compound, case, functional, remark, result
H₂S(ads) on clean Ni(100), "undissociated, 1.04 molecules/nm²", r2SCAN+rVV10, "at best metastable, as a reacted form is lower in r2SCAN+rVV10", deformation energy of the surface 0.15 eV; deformation energy of the adsorbate 0.02 eV; interaction energy of the deformed adsorbate and surface -1.50 eV; nonlocal dispersion term of the adsorption energy -0.23 eV; zero-point energy change on adsorption 0.09 eV; highest harmonic wavenumber of the adsorbate 2492 cm-1
"C₂H₄ on the 2×1 Si(100) surface, each dimer half NH₂- and half H-terminated, with the NH₂ ends all on one side of the row", "undissociated, 0.85 molecules/nm²", r2SCAN+rVV10, "at best metastable, as a reacted form is lower in r2SCAN+rVV10", deformation energy of the surface 0.01 eV; deformation energy of the adsorbate 0.00 eV; interaction energy of the deformed adsorbate and surface -0.22 eV; nonlocal dispersion term of the adsorption energy -0.13 eV; zero-point energy change on adsorption 0.03 eV; highest harmonic wavenumber of the adsorbate 3217 cm-1
NF3 adsorbed on bare bixbyite Y2O3(111), "coverage 0.52 per nm², intact", r2SCAN+rVV10, "at best metastable, as a reacted form is lower in r2SCAN+rVV10", deformation energy of the surface 0.01 eV; deformation energy of the adsorbate 0.03 eV; interaction energy of the deformed adsorbate and surface -0.55 eV; nonlocal dispersion term of the adsorption energy -0.20 eV; zero-point energy change on adsorption 0.02 eV; highest harmonic wavenumber of the adsorbate 1065 cm-1
"HfCp2Cl2 adsorbed on W(110), with half a layer of O in threefold hollows (2×1)", "coverage 0.88 per nm², intact", r2SCAN+rVV10, -, deformation energy of the surface 0.47 eV; deformation energy of the adsorbate 1.35 eV; interaction energy of the deformed adsorbate and surface -3.41 eV; nonlocal dispersion term of the adsorption energy -1.05 eV
atomic fluorine on the bare GaN(101̄0) surface, 1.01 adsorbates per nm², r2SCAN+rVV10, -, deformation energy of the surface 0.76 eV; interaction energy of the deformed adsorbate and surface -4.72 eV; nonlocal dispersion term of the adsorption energy -0.05 eV; zero-point energy change on adsorption 0.05 eV; highest harmonic wavenumber of the adsorbate 656 cm-1
"CoCp2 adsorbed on bare Si0.5Ge0.5(100), with buckled dimers (p(2×2))", "undissociated, 0.82 molecules/nm²", r2SCAN+rVV10, "partly dissociated, with a bond stretched by over 18%; one random arrangement of the alloy", deformation energy of the surface 0.61 eV; deformation energy of the adsorbate 2.30 eV; interaction energy of the deformed adsorbate and surface -4.99 eV; nonlocal dispersion term of the adsorption energy -0.58 eV
"SiF₄ adsorbate on the (110) face of fluorinated rutile TiO₂, 5.2 terminal F/nm² and 5.2 bridging F/nm²", "undissociated, 0.87 molecules/nm²", r2SCAN+rVV10, "the surface is metastable, as it has a lower form", deformation energy of the surface 0.01 eV; deformation energy of the adsorbate 0.01 eV; interaction energy of the deformed adsorbate and surface -0.34 eV; nonlocal dispersion term of the adsorption energy -0.19 eV; zero-point energy change on adsorption 0.02 eV; highest harmonic wavenumber of the adsorbate 1031 cm-1
W(CO)₆ on a Ge(100)-(2×1) slab whose dimer atoms each carry one Cl, "undissociated, 0.78 molecules/nm²", r2SCAN+rVV10, -, deformation energy of the surface 0.15 eV; deformation energy of the adsorbate 0.00 eV; interaction energy of the deformed adsorbate and surface -0.65 eV; nonlocal dispersion term of the adsorption energy -0.49 eV
Hf(OiPr)4 adsorbed on bare TiN(100), "undissociated, 0.56 molecules/nm²", r2SCAN+rVV10, -, deformation energy of the surface 0.84 eV; deformation energy of the adsorbate 3.47 eV; interaction energy of the deformed adsorbate and surface -8.38 eV; nonlocal dispersion term of the adsorption energy -1.53 eV
"SnCl4 adsorbed on fluorinated monoclinic HfO2(-111), with 18.3 F per nm²", "coverage 0.76 per nm², intact", r2SCAN+rVV10, "the surface is metastable, as it has a lower form", deformation energy of the surface 0.03 eV; deformation energy of the adsorbate 0.02 eV; interaction energy of the deformed adsorbate and surface -0.61 eV; nonlocal dispersion term of the adsorption energy -0.39 eV; zero-point energy change on adsorption 0.01 eV; highest harmonic wavenumber of the adsorbate 403 cm-1
"SiH3(NMe2) adsorbed on hydroxylated wurtzite ZnO(0001), with 5.6 bridging OH per nm²", "coverage 0.92 per nm², intact", r2SCAN+rVV10, the slab has an unscreened polarization field; a bond of the surface opens, deformation energy of the surface 1.74 eV; deformation energy of the adsorbate 2.27 eV; interaction energy of the deformed adsorbate and surface -5.85 eV; nonlocal dispersion term of the adsorption energy -0.47 eV
octafluorocyclobutane adsorbed on β-Si3N4(0001) with 6.0 NH2 and 6.0 NH per nm², "undissociated, 0.67 molecules/nm²", r2SCAN+rVV10, -, deformation energy of the surface 0.06 eV; deformation energy of the adsorbate 0.02 eV; interaction energy of the deformed adsorbate and surface -0.47 eV; nonlocal dispersion term of the adsorption energy -0.37 eV